DFT results

At the HSE06 level, a silicon dangling bond with C_2O back-bonds near the interface of a SiO2 layer on 3C-SiC(001) (0.8 Å into the 3C-SiC from interface 1) (remark: one site in one model; one charge is only metastable; this method failed its lab check) shows a vertical level above valence band of 3C-SiC (charge -1 to 0) of 1.45 eV, a Franck-Condon relaxation energy in charge state 0 after the vertical transition from -1 of 1.22 eV and a ΔQ (0/-1) of 3.3 amu^½ Å.